DFT results

rev-vdW-DF2 run on CF3CHO_ads on iridium (111) (remark: this method missed its lab check) finished: adsorption energy (negative if bound) = -1.14 eV, formation energy (against H2O(g), CH4(g), HF(g) and H2(g)) = 3.66 eV
rev-vdW-DF2 run on Ru(dmbd)(CO)3 adsorbed on Al-terminated RuAl(100), dmbd: 2,3-dimethylbutadiene (remark: this method missed its lab check) finished: adsorption energy (negative if bound) = -1.28 eV, formation energy (against Ru(s), CH4(g), H2O(g) and H2(g)) = 9.92 eV